DFT results

Calculations on lanthanum replacing zirconium paired with a vacancy of oxygen at the 180-degree domain wall on (010) in polar orthorhombic (Pca21) ZrO2 (with the tetragonal pattern reversed and the polar layers in register, which is locally Pbca, charge +1, defect at (0, 0, 0) and (-0.25, -0.25, 0.25) of the non-polar parent's cell, 3-fold O site, one defect per 54 Å² of wall, wall moving with oxygen crossing the cation plane) with LDA on r2SCAN+rVV10 geometries (remark: not checked against measurements) yield a domain-wall motion barrier without the defect, for the same wall area of 0.690 eV. Calculations on the isolated neutral Mo–Xe diatomic system (lowest electronic state found, relative to the separate atoms) with scalar-relativistic r2SCAN (remark: not checked against measurements) yield an energy relative to the separated atoms at R = 0.8 Å of 650.4 eV, an energy relative to the separated atoms at R = 0.9 Å of 417.7 eV, an energy relative to the separated atoms at R = 1 Å of 277.3 eV, an energy relative to the separated atoms at R = 1.1 Å of 187.0 eV, an energy relative to the separated atoms at R = 1.2 Å of 126.9 eV and an energy relative to the separated atoms at R = 1.3 Å of 87.61 eV. Calculations on atomic O adsorbed on β-Si3N4(0001) with 6.0 Cl and 6.0 NH per nm² (coverage 0.67 per nm²) with r2SCAN+rVV10 (remark: not checked against measurements; at best metastable, as a reacted form is lower in r2SCAN+rVV10; a bond of the surface opens) yield an electronic adsorption energy ΔE_ads, exothermic negative of -2.22 eV and an adsorption energy referenced to half a gas-phase O2 molecule of 0.62 eV. Calculations on the 90-degree Shockley partial in cubic indium monophosphide (space group F-43m, No. 216) (Burgers vector 1/6⟨112⟩, line along ⟨110⟩, glide plane (111), core structure: glide set, with the single-period reconstruction, dipole array with cores 20 Å apart) with DFT-r2SCAN (remark: not checked against measurements) yield a minimum bond angle at the In core of 97 °, a largest bond angle in the In core of 138 °, a lowest Voronoi volume change per atom with respect to the bulk, In core of -4.5 % and a most positive relative deviation of an atom's Voronoi cell volume from its bulk value at the In core of 7.0 %. With DFT-HSE06, we obtain for a defect pair of substitutional Al and substitutional N in diamond cubic elemental silicon (space group Fd-3m, No. 227) (charge -1, spin 1/2, about Cs symmetry, nucleus: Si with 4 Si at 2.35 to 2.36 Å, 3.77 Å from the atom with the most spin) (remark: the isotropic part lacks core polarization) a ²⁹Si principal hyperfine coupling constant (smallest in magnitude) of -27.7 MHz, an intermediate-magnitude principal value of the ²⁹Si hyperfine tensor of -29.0 MHz and a largest-magnitude principal value of the ²⁹Si hyperfine tensor of -38.6 MHz. Calculations on the gas-phase dissociative ionization e⁻ + Si(allyl)H3 → SiH3 + allyl⁺ + 2 e⁻ with B2GP-PLYP-D3(BJ)//ωB97X-D3(BJ) (remark: not checked against measurements) yield a 0 K thermochemical threshold energy of 11.00 eV. With ωB97M-V//r2SCAN+rVV10, we obtain for the reaction O-SiMe3* + [AlMe2(OiPr)]2 → O-Al2Me3(OiPr)2* + SiMe4 (inhibitor's displacement; following O-H* + SiMe3(NMe2) → O-SiMe3* + HNMe2; the grafted Si is bonded to one O of the surface) on α-cristobalite SiO2(101) surface with a single-silanol density of 4.9 nm⁻² (1.63 nm² cell) (remark: not checked against measurements) an adsorption energy before reaction (negative if bound) of -1.00 eV, a reaction energy from separated reactants to separated products of -0.98 eV, a reaction energy from separated reactants to separated products, best site found of -1.07 eV, a reaction energy excluding product desorption (separated reactants to adsorbed products) of -1.32 eV and a product desorption energy of 0.33 eV. Calculations on the reaction RuO4 → RuO3* + O* at a full inhibitor layer of benzenethiol (bound by PhSH → C6H5S* + ½ H2; 5.4 per nm²), less one molecule per cell, on clean copper (111) surface (1.48 nm² cell) with optB88-vdW//r2SCAN+rVV10 (remark: not checked against measurements; from a constrained structure, not a true saddle; the inhibitors move aside, over an unknown barrier; the top may be a constrained point on the way into the layer) yield a ΔETS (vs. separated reactants) of 0.17 eV and a ΔETS, inhibited minus uninhibited surface, each at its best site of 2.06 eV. With r2SCAN+rVV10, we obtain for the SnCl4/Ge(100) adsorption system, bare p(2×2) substrate with buckled dimers (coverage 0.78 per nm², intact) (remark: this method missed its lab check; partly dissociated, with a bond stretched by over 18%; the gap nearly closes, so it's sensitive to the cell and method; at best metastable, as a reacted form is lower in r2SCAN+rVV10) an electronic adsorption energy ΔE_ads, exothermic negative of -2.93 eV. Calculations on Pca2₁ HfO2 with Gd on 6.25% and Ta on 6.25% of the cation sites (stress-free, one quasi-random Hf28Gd2Ta2O64 cell, uniform polarization reversal through the tetragonal structure) with HSE06 on r2SCAN+rVV10 geometries (remark: not checked against measurements) yield an activation barrier for ferroelectric switching of 61.2 meV per formula unit. Calculations on tetragonal Sn2Mg2Ba (space group P4/nmm, No. 129) (r2SCAN structure) with r2SCAN + Boltzmann transport with a constant mean free path (remark: not checked against measurements) yield a [ρ(B) − ρ(0)]/ρ(0) (orbital, B ⊥ J, mean of three axes, Bλ = 100 T nm) of 3.9 %, a [ρ(B) − ρ(0)]/ρ(0) (orbital, B ⊥ J, mean of three axes, Bλ = 1000 T nm) of 120 %, an orbital Δρ/ρ (B ∥ I, three-axis average, Bℓ = 100 T nm) of 0.88 % and an orbital Δρ/ρ (B ∥ I, three-axis average, Bℓ = 1000 T nm) of 7.3 %. With LAK on r2SCAN geometries, we obtain for an O atom (bonded to 1 In, 1 Ga and 2 Zn at 1.83 to 2.30 Å) in amorphous mixed oxide of indium, gallium and zinc in the atomic proportions 1:3:2 (defect-free, quenched sample 5) (remark: such values missed their lab check; a learned potential made the glass) a ¹⁷O NMR quadrupolar coupling parameter C_Q of -3.09 MHz. Calculations on monoclinic HfO2, space group P21/c, doped with aluminum (12.5% of cation sites) and containing 3.12% compensating oxygen vacancies (clamped to the polar phase's (111) plane at 0% biaxial strain, in its own lowest orientation, one quasi-random Hf28Al4O62 cell) with DFT (LDA) (remark: not checked against measurements) yield a pseudocubic lattice parameter, shortest axis of 4.994 Å, an intermediate edge length of the pseudocubic cell of 5.069 Å and a longest pseudocubic lattice constant of 5.308 Å. With ωB97M-V//ωB97X-D3(BJ), we obtain for the gas-phase dissociative ionization e⁻ + Co(MeCp)(CO)2 → Co(CO)2⁺ + MeCp + 2 e⁻ (remark: not checked against measurements) a 0 K thermochemical threshold energy of 9.96 eV. Calculations on P-site H in zinc-blende gallium monophosphide with DFT-r2SCAN yield a QTAIM charge of the H atom with the defect in the +2 charge state of -0.43 e, a QTAIM charge of the H atom with the defect in the 0 charge state of -0.41 e, a QTAIM charge of the H atom with the defect in the -1 charge state of -0.39 e and a QTAIM charge of the H atom with the defect in the -2 charge state of -0.38 e. Calculations on Cu adatom (single atom) on defect-free freestanding graphene with rev-vdW-DF2 on r2SCAN+rVV10 geometries (remark: the same calculation in r2SCAN+rVV10 missed its lab check) yield an adsorption energy at the most stable site, relative to the isolated atom (positive = bound) of 0.38 eV and a transition-state energy for penetration relative to the free atom of 7.92 eV. Calculations on cubic carbon (space group Fd-3m, No. 227) (in tension along [111], other stresses relaxed) with DFT-r2SCAN yield an elastic modulus E in the small-strain limit of 1235 GPa. With r2SCAN+rVV10, we obtain for Cl* on clean NiAl(110) (coverage 1.08 per nm²) a substrate deformation energy E_def,sub of 0.15 eV, an interaction term of the adsorption energy, with adsorbate and surface in their deformed geometries of -3.56 eV, a nonlocal dispersion component of E_ads of -0.15 eV, a change in zero-point vibrational energy on adsorption of 0.03 eV and a highest harmonic wavenumber of the adsorbate of 375 cm^-1. Calculations on the (001) surface of non-polar orthorhombic (Pbcn) Hf0.5Zr0.5O2 (with water at a chemical potential of -1.0 eV from a free molecule's energy at 0 K, lowest termination found) with r2SCAN+rVV10 (remark: this method missed its lab check) yield a surface energy of 0.93 J/m². With RPBE//r2SCAN+rVV10, we obtain for the removal of one surface atom as AgCl(g) on initially bare Ag(111), after adsorbing 20.8 Cl per nm² (0.86 nm² cell) (remark: not checked against measurements; a rebuilt layer, which a real surface needn't reach; an upper bound) an E_rem, lowest value among the sites found, any ligands sourced from the surface of 0.68 eV. Calculations on Co-site Pd in cubic cobalt monosilicide (space group P2_13, No. 198) with PBEsol + defect scattering theory (remark: not checked against measurements; only the initial slope, as a whole at.% may add far less; may not be converged with the cell's size) yield a dρ_0/dc (c → 0) of 54.2 μΩ cm per at.%. With PBE0-D3(BJ)//ωB97X-D3(BJ), we obtain for the gas-phase ion-pair dissociation e⁻ + Al(SiCl3)Cl2 → Al(SiCl3)Cl⁺ + Cl⁻ + e⁻ (remark: not checked against measurements) a 0 K thermochemical threshold energy of 8.53 eV. Calculations on the gas-phase oxidative-addition pathway from Ru(C6H6) + SiH2Cl2 to Ru(SiH2Cl)(C6H6)Cl with ωB97M-V//ωB97X-D3(BJ) (ωB97X-V for some structures) (remark: this method missed its lab check on transition metals' reaction enthalpies) yield a reaction enthalpy ΔHr (298 K) of -189.4 kJ/mol, a molar Gibbs energy change on reaction at 100 °C and a pressure of 1 bar of -128.3 kJ/mol, a molar Gibbs energy change on reaction at 200 °C and a pressure of 1 bar of -110.8 kJ/mol, a molar Gibbs energy change on reaction at 300 °C and a pressure of 1 bar of -93.2 kJ/mol and a molar Gibbs energy change on reaction at 400 °C and a pressure of 1 bar of -75.7 kJ/mol. With scalar-relativistic r2SCAN, we obtain for the isolated neutral Be–V diatomic system (lowest electronic state found, head-on collision, by centre-of-mass energy) (remark: not checked against measurements; r2SCAN's free V atom has a configuration that isn't the lowest in CCSD(T)) a distance of closest approach at 1 eV of 1.659 Å, a distance of closest approach at 3 eV of 1.472 Å, a distance of closest approach at 10 eV of 1.147 Å, a distance of closest approach at 30 eV of 0.902 Å and a distance of closest approach at 100 eV of 0.672 Å. Calculations on gaseous GeCl2(NEt2)⁺ (singlet, cation of: dichloro(diethylamido)germanium) with ωB97X-D3(BJ) (remark: the ion is at best metastable) yield a Hirshfeld charge on Ge of 0.64 e, a Hirshfeld charge on each Cl atom of 0.04 e and a net charge on the diethylamido moiety from Hirshfeld population analysis of 0.27 e. With harmonic transition-state theory on optB88-vdW//rev-vdW-DF2, we obtain for the reaction HBr* → Br* + H* on Si-terminated TiSi(210) (axes b < c < a) (remark: the same calculation in rev-vdW-DF2 missed its lab check on barriers; the saddle is mainly another motion than the bond's breaking) a log10 of the forward rate constant in s⁻¹ at 200 °C of 12.7, a log10 of the forward rate constant in s⁻¹ at 300 °C of 12.8, a log10 of the forward rate constant in s⁻¹ at 400 °C of 12.8, a 300 °C reverse rate constant per site at unit coverages, log10(k/s⁻¹) of 1.9 and a base-10 logarithm of the reactive sticking coefficient at 300 °C of 0.0. With DFT-HSE06, we obtain for a defect pair of the O self-interstitial and the O self-interstitial in monoclinic indium gallium zinc oxide (space group P2/m, No. 10) (with its cations ordered, in its lowest form at each charge) (remark: the pair may not be bound; not checked against measurements) a Fermi level above EV at which the stable charge state changes between +2 and 0, for a hydrostatic volume change of -1.5% of 0.714 eV, a Fermi level above EV at which the stable charge state changes between +2 and 0, for a hydrostatic volume change of +1.5% of 0.823 eV, a Fermi level above EV at which the stable charge state changes between +2 and 0, with -2% biaxial strain in the (001) plane of 0.927 eV, a Fermi level above EV at which the stable charge state changes between +2 and 0, with +2% biaxial strain in the (001) plane of 0.639 eV, a (+2/0) charge transition level above the VBM at -1% strain under uniaxial stress along [100] of 0.788 eV and a (+2/0) charge transition level above the VBM at +1% strain under uniaxial stress along [100] of 0.753 eV. With PBE0-D3(BJ), we obtain for the gas-phase reaction Cu(acnac) → Cu + acnac (acnac: 4-methylamino-3-penten-2-onato) (remark: not checked against measurements) a BDE_298 of 319.1 kJ/mol and a reaction entropy at a temperature of 298 K and a pressure of 1 bar of 152 J/(mol K). With ωB97X-D3(BJ), we obtain for gaseous FeF2(CO)2⁺ (sextet, cation of: dicarbonyldifluoroiron) (remark: a ground state's spin is unsure) a ZPE of 0.516 eV, a lowest harmonic vibrational wavenumber of 38 cm^-1 and an ω_max (harmonic) of 2376 cm^-1. Calculations on the gas-phase reaction GeCl3(OtBu) → GeCl3(OH) + Me2C=CH2 with transition-state theory on CCSD(T)//PBE0-D3(BJ) (remark: not checked against measurements) yield a log10[k∞(200 °C)/s⁻¹] of -9.1, a log10[k∞(300 °C)/s⁻¹] of -5.0 and a log10[k∞(400 °C)/s⁻¹] of -2.2. With transition-state theory on r2SCAN+rVV10, we obtain for the reaction HfCp(NMe2)3 → C11H22HfN3* + H* (by C-H scission, on the surface's metal atoms; HfCp(NMe2)3 = (cyclopentadienyl)tris(dimethylamido)hafnium) on W(110)-(2×1)-O (0.5 ML, threefold hollow sites) (1.13 nm² cell, gas at 10 Pa) (remark: this method missed its lab check on sticking probabilities; crowded by its periodic images; with estimated vibrations) an Arrhenius parameter Ea for the rate constant from the adsorbed state at 250 °C of 0.89 eV, a log10 of the prefactor of the reaction from the adsorbed state in s⁻¹ at 250 °C of 12.9, a base-10 logarithm of the unimolecular rate constant from the adsorbed state in s⁻¹ at 250 °C of 4.3, a log10 of the backward rate constant (s⁻¹) at 250 °C of 2.8 and a log10 of the reaction probability per impingement at T = 250 °C of -2.0. Calculations on Zn on Al's site in alpha-AlF3 (space group R-3c) (with the pure elements as reservoirs) with rev-vdW-DF2 with HSE06 band edges (remark: not checked against measurements) yield a defect formation enthalpy with the Fermi energy at midgap of 5.78 eV and a preferred defect charge q with the electron chemical potential at mid-gap of -1 e.